DFT results

ordered Ga0.5Al0.5Sb (space group Cm, monoclinic)
functional: PET-MAD-S 1.6 (machine-learned potential)
energy of formation: 0.07 eV/atom

titanium dioxide (TiO2) (space group Pnma, orthorhombic)
functional: MACE-MPA-0+D3(BJ) (machine-learned potential)
remark: doubtful
energy of formation: -3.15 eV/atom
measured: TiO2 (rutile, P42/mnm): formation enthalpy -218 kcal/mol (298 K)

AlIn7P3As2Sb3 (space group Pm, monoclinic)
functional: PET-OMAD-S (machine-learned potential)
energy of formation: -0.15 eV/atom

KHInBP2O9 (space group P-1)
functional: RPBE
remark: doubtful: it includes the strain energy of another functional's geometry
energy of formation: -1.98 eV/atom

Al6SbP2As3 (space group P31m)
functional: LAK
remark: doubtful: it includes the strain energy of another functional's geometry
energy of formation: -0.55 eV/atom

Fe2PtNi9 (space group P-3m1, trigonal)
functional: LAK
remark: doubtful: it includes the strain energy of another functional's geometry
energy of formation: -0.11 eV/atom

Ti4V4Mn4FeCo3 (space group I4mm, tetragonal)
functional: DFT (PBEsol)
energy of formation: -0.33 eV/atom

BaPbZr2O6 (space group Pmm2)
functional: SevenNet-0 (machine-learned potential)
energy of formation: -2.86 eV/atom

HfZr2Se6 (space group P-31m, trigonal), 2D sheet, 1 layer thick
functional: DFT-LDA
energy of formation: -1.34 eV/atom

rutile-type nickel fluoride
functional: DFT (PBEsol)
remark: doubtful
energy of formation: -1.41 eV/atom
measured: formation enthalpy -651.4 kJ/mol (298 K)

Sr2HfTiO6 (space group P4/mbm, tetragonal)
functional: DFT (PBEsol)
energy of formation: -3.39 eV/atom

ordered Sc0.75In0.25N (space group C2/m, monoclinic)
functional: PET-MAD-S 1.6 (machine-learned potential)
energy of formation: -1.64 eV/atom

Ba2ZrSnO6 (space group P4/mmm)
functional: SevenNet-0 (machine-learned potential)
energy of formation: -2.77 eV/atom

ordered CsBr0.75Cl0.25 (space group Im-3m, cubic)
functional: PET-OMat-S (machine-learned potential)
energy of formation: -1.92 eV/atom

VTaC2 (space group P-6, hexagonal)
functional: PET-OMAD-S (machine-learned potential)
energy of formation: -0.06 eV/atom

antimony trisulfide (Sb2S3), 2D sheet
functional: DFT-LDA
energy of formation: -0.30 eV/atom